[r2SCAN+rVV10] γ-InSe in space group R3m with Br on 6.25% of its Se sites, N(Br) = 1.1×10²¹ cm⁻³, bulk layered crystal, periodic array of neutral dopants, site beside 3 In (in its layer's upper half, along z), at the undoped r2SCAN+rVV10 lattice, site symmetry 3m (remark: not checked against measurements; another form is close in energy, and other methods may prefer it): mean nearest-neighbor distance of Br = 2.908 Å, displacement of Br from the lattice site = 0.20 Å, magnetic moment per dopant = 0.84 μB, mean nearest-neighbor distance of the replaced atom in the undoped host = 2.645 Å, mean linear lattice strain if the cell were freed = 0.143 %, lattice strain along c if the cell were freed = 0.230 %